Calculated properties

magnesium-doped anatase TiO2 (8 f.u. cell, 1 Ti → Mg, 1 additional Mg inserted interstitially) (most stable of the configurations tested, unstressed) was studied in DFT (LDA) (remark: the same calculation in r2SCAN+rVV10 missed its lab check; these methods wrongly put other TiO2 phases below rutile), where its total energy referenced to the rutile polymorph equals -68.4 meV per formula unit. Ti-site co-substituted α-PbO2-type TiO2 (1 Y + 1 P, 8-f.u. cell) (most stable of the configurations tested, unstressed) was studied in r²SCAN+rVV10 (remark: this method missed its lab check; the α-PbO2-type cell is partly reconstructed; these methods wrongly put other TiO2 phases below rutile; the α-PbO2-type cell's phonons weren't tested), where its total energy referenced to the rutile polymorph equals -55.6 meV per formula unit. Ti-site co-substituted α-PbO2-type TiO2 (2 La + 1 W, 8-f.u. cell) (most stable of the configurations tested, unstressed) was studied in DFT (LDA) (remark: the same calculation in r2SCAN+rVV10 missed its lab check; the rutile cell is partly reconstructed; the α-PbO2-type cell is partly reconstructed; these methods wrongly put other TiO2 phases below rutile; the α-PbO2-type cell's phonons weren't tested), where its total energy referenced to the rutile polymorph equals -279.5 meV per formula unit. α-PbO2-type TiO2 with 1 Sr for Ti and 1 O vacancy in 16 formula units (lowest arrangement found, stress-free) was studied in DFT (LDA) (remark: the same calculation in r2SCAN+rVV10 missed its lab check; the rutile cell is partly reconstructed; the rutile cell can't hold a distortion that may lower it; the α-PbO2-type cell is partly reconstructed; these methods wrongly put other TiO2 phases below rutile; the α-PbO2-type cell's phonons weren't tested), where its total energy referenced to the rutile polymorph equals -65.5 meV per formula unit. an anatase TiO2 supercell of 8 formula units with 2 Ti replaced by La and 1 O vacancy (most stable of the configurations tested, unstressed) was studied in HSE06 on r²SCAN+rVV10 geometries (remark: the same calculation in r2SCAN+rVV10 missed its lab check; the rutile cell is probably only metastable; the rutile cell is partly reconstructed; the anatase cell is probably only metastable; the anatase cell is partly reconstructed; these methods wrongly put other TiO2 phases below rutile), where its total energy referenced to the rutile polymorph equals -161.5 meV per formula unit. Within r²SCAN+rVV10, TiO2 (brookite, 16 f.u.) with Er-for-Ti substitution (×2) and O vacancy (×1) (most stable of the configurations tested, unstressed) (remark: this method missed its lab check; the rutile cell can't hold a distortion that may lower it; these methods wrongly put other TiO2 phases below rutile; the brookite cell's phonons weren't tested) is found to have a total energy referenced to the rutile polymorph of -18.7 meV per formula unit. anatase-type TiO2 with Ti-site co-doping by 2 Y and 1 Mo per 8 formula units (most stable of the configurations tested, unstressed) was studied in DFT-PBEsol (remark: the same calculation in r2SCAN+rVV10 missed its lab check; the anatase cell is partly reconstructed; these methods wrongly put other TiO2 phases below rutile), where its total energy referenced to the rutile polymorph equals -91.7 meV per formula unit. a brookite cell of 8 TiO2 units with germanium on 5 of its titanium sites (one quasi-random realization, no residual stress) was studied in r²SCAN+rVV10 (remark: this method missed its lab check; these methods wrongly put other TiO2 phases below rutile; the brookite cell's phonons weren't tested), where its total energy referenced to the rutile polymorph equals 84.0 meV per formula unit.